Calculated properties

1. aqueous [TiO(C2H4NO2)2(OH)2]²⁻, distorted octahedral, singlet, ligand bound by 2 amine N and 1 carboxyl O; ligand, in any protonation state: glycinate: ωB97M-V/SMD//B3LYP-D4 with no outer waters Ti charge in Knizia's intrinsic atomic orbital scheme 1.34 e, mean intrinsic atomic orbital charge per glycinate ligand -0.74 e, oxo ligand charge (IAO) -0.80 e, mean IAO fragment charge per hydroxido ligand -0.53 e, intrinsic atomic orbital (IAO) charge of the most positive hydrogen 0.385 e
2. aqueous-phase [Ti(C3H2O4)(H2O)4]+, octahedral, doublet, ligand bound by 2 carboxyl O; ligand, in any protonation state: malonate: ωB97M-V/SMD//B3LYP-D4 with no outer waters Ti charge in Knizia's intrinsic atomic orbital scheme 1.44 e, net IAO partial charge on the bound malonate -1.26 e, mean IAO charge of the aqua ligands 0.21 e, intrinsic atomic orbital (IAO) charge of the most positive hydrogen 0.447 e, atomic spin population of titanium 0.97